compound  symmetry  theory  result
Cs2MgCdBr6  P-3m1, No. 164  PBEsol  theoretical density 4.460 g/cc; mean NN distance 2.908 Å; a 7.584 Å; lattice parameter c 6.593 Å; average distance between Cd and its 6 nearest neighbours 2.756 Å; average distance between Mg and its 6 nearest neighbours 2.677 Å
AlAg  P4/mmm, No. 123  PBE  theoretical density 6.586 g/cc; mean NN distance 2.875 Å; average distance between Al and its 12 nearest neighbours 2.887 Å; average distance between Ag and its 12 nearest neighbours 2.887 Å
Sr5P3O12  P-1  PBE  theoretical density 4.776 g/cc; mean NN distance 1.909 Å; a 5.587 Å; b-axis lattice constant 5.601 Å; lattice parameter c 8.036 Å; average distance between P and its 6 nearest neighbours 1.880 Å
Mg7GeN6  Ibam  PBE  theoretical density 3.215 g/cc; mean NN distance 2.023 Å; a 5.520 Å; b-axis lattice constant 10.44 Å; lattice parameter c 11.71 Å; average distance between Ge and its 4 nearest neighbours 1.872 Å
Sc2In2AlGaN6  Cm, No. 8  PBEsol  theoretical density 6.265 g/cc; mean NN distance 2.114 Å; a 16.23 Å; b-axis lattice constant 3.130 Å; lattice parameter c 5.518 Å; interaxial angle β in the conventional cell 108.8 °
Be2ZnCdO4  Pm, No. 6  PBEsol  theoretical density 5.501 g/cc; mean NN distance 1.748 Å; a 4.714 Å; b-axis lattice constant 2.937 Å; lattice parameter c 5.664 Å; interaxial angle β in the conventional cell 90.74 °
InBiSc2Te6  Pm, No. 6  PBE+D3(BJ)  theoretical density 6.457 g/cc; mean NN distance 2.898 Å; a 7.196 Å; b-axis lattice constant 4.186 Å; lattice parameter c 10.35 Å; interaxial angle β in the conventional cell 103.4 °
Sr3Ca5  I4/mmm, No. 139  PBE  theoretical density 2.058 g/cc; mean NN distance 4.042 Å; a 8.089 Å; lattice parameter c 11.42 Å; average distance between Sr and its 12 nearest neighbours 4.042 Å; average distance between Ca and its 12 nearest neighbours 4.042 Å
Hf2ZrSi3N8  P1, No. 1  PBEsol  theoretical density 6.630 g/cc; mean NN distance 1.805 Å; a 5.723 Å; b-axis lattice constant 5.726 Å; lattice parameter c 5.751 Å; average distance between Zr and its 4 nearest neighbours 2.098 Å
K2NaAu3Sb2  R-3m, No. 166  PBE  theoretical density 6.395 g/cc; mean NN distance 3.046 Å; a 6.218 Å; lattice parameter c 21.77 Å; average distance between K and its 14 nearest neighbours 3.672 Å; average distance between Na and its 14 nearest neighbours 3.993 Å
Al3GaAs4  P-43m  PBE  theoretical density 3.969 g/cc; mean NN distance 2.481 Å; a 5.733 Å; average distance between Al and its 4 nearest neighbours 2.480 Å; average distance between Ga and its 4 nearest neighbours 2.491 Å
YLu3O6  R3, No. 146  PBEsol  theoretical density 8.175 g/cc; mean NN distance 2.189 Å; a 5.708 Å; lattice parameter c 15.33 Å; average distance between Lu and its 6 nearest neighbours 2.234 Å
MgZnGe2O6  Cm, No. 8  PBEsol  theoretical density 4.963 g/cc; mean NN distance 1.819 Å; a 12.77 Å; b-axis lattice constant 3.045 Å; lattice parameter c 5.819 Å; interaxial angle β in the conventional cell 101.9 °
In4AlGaAs3Sb3  Cm  PBE  theoretical density 5.176 g/cc; mean NN distance 2.645 Å; a 22.98 Å; b-axis lattice constant 4.428 Å; lattice parameter c 7.656 Å; interaxial angle β in the conventional cell 109.2 °
ZnNiIn4O8  F-43m, No. 216  PBEsol  theoretical density 6.663 g/cc; mean NN distance 2.053 Å; a 8.917 Å; average distance between Zn and its 4 nearest neighbours 2.019 Å; average distance between Ni and its 4 nearest neighbours 1.985 Å
KLiBiNbO6  R3, No. 146  PBE  theoretical density 5.447 g/cc; mean NN distance 2.057 Å; a 5.740 Å; lattice parameter c 14.23 Å; average distance between Li and its 3 nearest neighbours 2.039 Å; average distance between K and its 3 nearest neighbours 2.636 Å
Ti4W2NbMoSi8  Amm2, No. 38  r2SCAN  theoretical density 6.821 g/cc; mean NN distance 2.583 Å; a 7.903 Å; b-axis lattice constant 6.329 Å; lattice parameter c 9.468 Å; average distance between Mo and its 12 nearest neighbours 2.780 Å
Cs4SnPb3F12  Im-3m, No. 229  PBEsol  theoretical density 5.704 g/cc; mean NN distance 2.574 Å; a 9.559 Å; average distance between Pb and its 6 nearest neighbours 2.402 Å; average distance between Sn and its 6 nearest neighbours 2.351 Å
SnGeSbGaTe5  P3m1, No. 156  rVV10  theoretical density 6.051 g/cc; mean NN distance 3.018 Å; a 4.337 Å; lattice parameter c 17.19 Å; average distance between Ge and its 6 nearest neighbours 3.039 Å; average distance between Sn and its 6 nearest neighbours 3.170 Å
Na2BrF  P4/mmm  PBE  theoretical density 2.798 g/cc; mean NN distance 2.755 Å; average distance between F and its 6 nearest neighbours 2.781 Å; average distance between Br and its 6 nearest neighbours 2.781 Å
ScAlSi2O7  C2, No. 5  r2SCAN  theoretical density 3.475 g/cc; mean NN distance 1.689 Å; average distance between Al and its 6 nearest neighbours 1.927 Å
Rb3KSe2Br12  P-4m2  PBE  theoretical density 3.708 g/cc; mean NN distance 2.873 Å; a 7.653 Å; lattice parameter c 10.80 Å; average distance between K and its 12 nearest neighbours 3.807 Å; average distance between Rb and its 12 nearest neighbours 3.831 Å
Na3Ba3BiP2  P-6, No. 174  PBEsol  theoretical density 4.581 g/cc; mean NN distance 3.156 Å; a 8.119 Å; lattice parameter c 4.775 Å; average distance between P and its 9 nearest neighbours 3.204 Å; average distance between Bi and its 9 nearest neighbours 3.427 Å
Cd3ZnSe4  P-43m, No. 215  PBE  theoretical density 5.308 g/cc; mean NN distance 2.570 Å; a 6.080 Å; average distance between Se and its 4 nearest neighbours 2.635 Å